First-principles data

- manganese iron nickel boride MnFe$_{2}$NiB$_{2}$ (No. 42): PBEsol density of states N(E) averaged over approximately E$_{F}$ ± 0.2 eV 0.633 states/eV per atom, electron spin polarization in an energy window around E$_{F}$ 9.71 %, highest spin moment of any atom 1.938 Bohr magnetons